HfW intermetallic (Fd-3m) by optB88-vdW => average DOS within approximately ±0.2 eV of the Fermi level 1.155 states/eV per atom, mean Fermi velocity ⟨vF⟩ 5.304 10⁵ m/s
WNb6Pd (I4/mmm) by DFT-r2SCAN => average DOS within approximately ±0.2 eV of the Fermi level 0.726 states/eV per atom
TiNbCr4 intermetallic (F-43m) by DFT (LDA) => average DOS within approximately ±0.2 eV of the Fermi level 0.679 states/eV per atom
W2Rh intermetallic (Fd-3m) by DFT (LDA) => average DOS within approximately ±0.2 eV of the Fermi level 0.712 states/eV per atom
hafnium zirconium oxide HfZr3O (Pm-3m) by DFT-HSE06 => average DOS within approximately ±0.2 eV of the Fermi level 0.515 states/eV per atom
HfFeIrIn intermetallic (F-43m) by DFT-r2SCAN => average DOS within approximately ±0.2 eV of the Fermi level 0.170 states/eV per atom, mean Fermi velocity ⟨vF⟩ 2.096 10⁵ m/s
NaCl-type indium(II) selenide by r²SCAN+SOC => average DOS within approximately ±0.2 eV of the Fermi level 0.487 states/eV per atom, mean Fermi velocity ⟨vF⟩ 8.411 10⁵ m/s
TiNbNi2Zn2 intermetallic (P-3m1), P = 10 GPa by rVV10 => average DOS within approximately ±0.2 eV of the Fermi level 0.439 states/eV per atom
BiIn2SbTe6 (Cm), shear strain of +2.25% between the [100] and [010] directions by rVV10 (remark: doubtful: the k-mesh, or the interpolation on it, may be too coarse) => average DOS within approximately ±0.2 eV of the Fermi level 0.178 states/eV per atom
BaPt4In intermetallic (F-43m) by DFT-r2SCAN => average DOS within approximately ±0.2 eV of the Fermi level 0.296 states/eV per atom
Ca2RuZnO6 (I4/m), on the lattice of Sr2RuZnO6 by optB86b-vdW => average DOS within approximately ±0.2 eV of the Fermi level 0.419 states/eV per atom, degree of spin polarisation around EF 95.96 %, largest single-site spin moment (m_max) 1.282 Bohr magnetons
BaCuPF (P4/nmm), cell parameters taken from BaMnPF by r²SCAN+rVV10 => average DOS within approximately ±0.2 eV of the Fermi level 0.366 states/eV per atom
SrBa2Zn2Ga2 intermetallic (R-3m) by DFT-HSE06 => average DOS within approximately ±0.2 eV of the Fermi level 0.587 states/eV per atom
tungsten indium oxide WInO4 (Cmmm), biaxially strained by +3% in the (001) plane, cell otherwise fixed by DFT-r2SCAN => average DOS within approximately ±0.2 eV of the Fermi level 0.186 states/eV per atom, strain energy per atom 29.16 meV atom⁻¹, ⟨σ∥⟩ (tension positive) 11.98 GPa
D019 Ni3Sn by DFT-PBEsol => average DOS within approximately ±0.2 eV of the Fermi level 0.599 states/eV per atom
MgPt2In intermetallic (Pmm2) by WC => average DOS within approximately ±0.2 eV of the Fermi level 0.275 states/eV per atom, mean Fermi velocity ⟨vF⟩ 10.17 10⁵ m/s